r²SCAN run on Zn4TaZr5 in P4/mmm finished: lattice constant a = 3.325 angstrom, lattice parameter c = 17.08 angstrom, density = 7.903 g/cm3, nearest-neighbor distance averaged over all atoms = 2.896 angstrom, minimum interatomic distance = 2.878 angstrom
r²SCAN run on Mn2YB2 in I4/mmm finished: lattice constant a = 3.591 angstrom, lattice parameter c = 9.955 angstrom
r²SCAN run on InZnLa in P31m, Al at the Zn position (AlZn) (next to 3 In and 6 La), 1 in every 9 substituted finished: lattice constant a = 7.592 angstrom, lattice parameter c = 4.552 angstrom, average nearest-neighbor distance at the 9-coordinate dopant site = 3.138 angstrom, volume change per atom = 0.685 %
r²SCAN run on Mo3Ge2Si4 in I4/mmm, Bi at the Ge position (BiGe), x_Bi = 10% finished: lattice constant a = 3.259 angstrom, lattice parameter c = 24.01 angstrom, average nearest-neighbor distance at the 10-coordinate dopant site = 2.779 angstrom, volume change per atom = 1.830 %